Calculated properties

bare, unpassivated amorphous Al2O3, surface Al atom (bonded to 3 O, and to F of the adsorbate; 0.2 Å below the adsorbate-free surface's top heavy atom) beside reacted WF6 (split into F5W (on Al and O) and F (on Al)), coverage 0.90 per nm² by r²SCAN on r²SCAN+rVV10 geometries (remark: one small patch, and a learned potential made the glass; other products may be lower) => atoms-in-molecules (AIM) charge on Al in the ground state 2.48 e, Bader charge on Al in the core-hole state, including the charge of the hole 2.98 e
α-cristobalite SiO2(101) with 2.4 OSiMe3 and 2.4 OH per nm², loss peak (mostly the antisymmetric C-H stretch of CH3 bonded to Si) in the infrared difference spectrum (after less before, reacting groups only, field normal to the surface, 20 cm-1 line width) of the step O-H* + HfCl4 → O-HfCl3* + HCl, 1.6 nm² cell by r²SCAN+rVV10 (remark: not checked against measurements; one of several forms of this termination; the product may have lower forms) => magnitude of the negative IR difference peak per cell, as the intensity of one line of equal height 8.1 km/mol